Computed values

| Crystal | Symmetry | System | Method | Remark | Result |
|---|---|---|---|---|---|
| ordered Hf$_{0.25}$Zr$_{0.75}$Se$_2$ | No. 164 | 2D sheet, layer count 1 | PBE0@PBE | - | theoretical electronic band gap 1.92 eV |
| In4AlP5 | Cm | neutral In vacancy (site 4 of 4), 30-atom cell | DFT (PBEsol) | - | mean outward NN displacement Δr around the defect -0.288 angstrom; largest atomic shift in the host crystal 0.367 angstrom |
| ordered In$_{0.5}$Ga$_{0.5}$P$_{0.5}$As$_{0.5}$ | No. 8 | (010)-oriented surface, 8.1 Å thick film | DFT (PBEsol) | - | ionization potential 5.13 eV |
| BiTaS$_4$ | No. 8 | 2D sheet, layer count 1 | DFT (r2SCAN) | doubtful: it includes the strain energy of another functional's geometry | E$_{form}$ -0.60 eV/atom |
| ordered GaAl$_{0.5}$In$_{0.5}$O$_3$ | No. 146 | - | r2SCAN+rVV10 | - | theoretical electronic band gap 3.38 eV |
| ordered Mg$_{0.5}$Cd$_{0.5}$S | No. 156 | (11-20)-oriented surface, 8.1 Å thick film | DFT (r2SCAN) | - | ionization potential 6.59 eV |
| ordered ZnS$_{0.5}$Se$_{0.5}$ | No. 160 | (11-20)-oriented surface, 5.8 Å thick film | HSE06@PBE | - | electron affinity 3.40 eV |
| CdSiS$_3$ | No. 156 | 2D sheet, 2-layer-thick film | r2SCAN+D3(BJ) | - | DOS at the Fermi level 0.301 states/eV per atom |
| pyrochlore Cd$_2$Ta$_2$O$_7$ | - | substitutional Tl on the Cd site (Tl$_\text{Cd}$), site fraction 1/8 | DFT (PBE) | doubtful: the moment doesn't fit the electron count, so bands are partly filled on this k-mesh | total spin magnetic moment of the cell 0.889 μB; largest local magnetic moment (spin contribution) 0.255 μB |
| ordered InAs$_{0.75}$P$_{0.25}$ | No. 215 | substitutional Se on the P site (Se$_\text{P}$), site fraction 1/4 | PET-OMat-S+D3(BJ) (machine-learned potential) | - | substitution energy E$_{sub}$ -0.58 eV |
| Si$_2$CGe | No. 6 | neutral vacant Ge site (Va$_\text{Ge}$) (site 1 of 2), 32-atom simulation cell | DFT (PBE) | - | electronic density of states near the Fermi level (within about 0.4 eV) 0.182 states/eV per atom |
| ε-In$_2$S$_3$ | - | (0001)-oriented surface, 11.6 Å thick film | PET-MAD-S 1.6+D3(BJ) (machine-learned potential) | - | E$_{surf}$ 0.34 J/m2 |
| WTiO$_4$ | No. 44 | substitutional Sc on the Ti site (Sc$_\text{Ti}$), site fraction 1/4 | DFT (PBEsol) | - | a 3.984 angstrom; lattice constant b 6.480 angstrom; cell length c 7.848 angstrom; mean distance between the dopant and its 5 nearest neighbours 2.064 angstrom; atomic volume change ΔΩ/Ω$_0$ 5.622 % |
| C$_3$Si | No. 160 | (11-20)-oriented surface, 5.7 Å thick film | PW91 | - | theoretical minimum direct energy gap 0.538 eV |
| YLuN$_2$ | No. 123 | (110)-oriented surface, 9.5 Å thick film | DFT (LDA) | - | E$_{surf}$ 1.30 J/m2 |
| GeBi$_2$S$_2$Te$_2$ | - | substitutional Se on the S site (Se$_\text{S}$) (6-fold site) in a sheet, site fraction 1/8 | DFT (PBEsol) | doubtful | ionization potential 5.26 eV |
| Pd$_3$Li | No. 221 | - | MS2 | - | electronic density of states near the Fermi level (within about 0.4 eV) 0.765 states/eV per atom |
| NaNbS$_2$ | No. 194 | (10-10)-oriented surface, 5.9 Å thick film | DFT (PBE) | - | ionization potential 4.24 eV |
| Li$_2$PdO$_2$ | No. 71 | substitutional N on the O site (N$_\text{O}$), site fraction 1/18 | DFT (PBEsol) | - | total spin magnetic moment of the cell 1 μB; largest local magnetic moment (spin contribution) 0.340 μB |
| Si$_2$GeN$_4$ | No. 1 | neutral vacant N site (Va$_\text{N}$) (site 9 of 16), 28-atom simulation cell | DFT (PBEsol) | doubtful | total spin magnetic moment of the cell 0.498 μB; largest local magnetic moment (spin contribution) 0.044 μB |
| SnGe4SeTe4 | R3m | (11-20) surface, 4.2 Å film | DFT (PBEsol) | - | theoretical minimum direct energy gap 0.564 eV |
| Ru2Cl3Br3 | Amm2 | neutral Ru-on-Cl antisite (site 1 of 2), 32-atom cell, from the pure elements | DFT (LDA) | doubtful: it includes the strain energy of another functional's geometry | formation energy E$_f$ 5.16 eV |
| rock-salt KCl | - | (110)-oriented surface, 6.6 Å thick film | DFT (r2SCAN) | - | average nearest-neighbour interatomic distance 3.098 angstrom; separation of the film's two opposite outermost atomic planes 4.360 angstrom; separation of the closest pair of atoms 3.083 angstrom |
| rock-salt NiO | - | (001)-oriented surface, 4.1 Å thick film | SevenNet-l3i5 (machine-learned potential) | not the ground state | E$_{surf}$ 1.03 J/m2 |
| HfSnO$_4$ | No. 31 | substitutional In on the Sn site (In$_\text{Sn}$), site fraction 1/4 | DFT (r2SCAN) | doubtful: it includes the strain energy of another functional's geometry | substitution energy E$_{sub}$ 2.53 eV |
| NaZnSb | - | (100) film, about 9 Å thick, with Hg for the outermost Zn | DFT (PBEsol) | - | electron work function 3.46 eV |
| Ba$_7$Ga$_4$As$_9$ | No. 59 | substitutional Rb on the Ba site (Rb$_\text{Ba}$) (10-fold site), site fraction 1/14 | DFT (PBEsol) | - | electronic density of states near the Fermi level (within about 0.4 eV) 0.156 states/eV per atom |
| ordered W$_{0.5}$Mo$_{0.5}$Ge$_{0.5}$Si$_{1.5}$ | No. 8 | substitutional Ga on the Ge site (Ga$_\text{Ge}$), dopant: Ga, 25% | rVV10 | - | electronic density of states near the Fermi level (within about 0.4 eV) 0.224 states/eV per atom |
| Co$_3$NiSi$_4$ | No. 4 | (100)-oriented surface, 8.9 Å thick film | DFT (r2SCAN) | - | electronic density of states near the Fermi level (within about 0.2 eV) 0.714 states/eV per atom |
| ilmenite-type MgGeO3 | R-3 | (0001) surface, 18.6 Å film | DFT (LDA) | - | ionization potential 6.20 eV |
| ordered Sc$_{0.5}$Al$_{0.5}$N | - | (11-20) slab, slab thickness ca. 9 Å, Miller indices {110} in the underlying cubic lattice, In substitution at the outermost Al positions | hybrid DFT (HSE06) | - | ionization potential 4.33 eV |
| Mo2CuNiAl8 | P4/mmm | neutral Cu-on-Mo antisite (next to 8 Al and 2 Cu), 24-atom cell | DFT (PBEsol) | - | electronic density of states near the Fermi level (within about 0.4 eV) 0.352 states/eV per atom |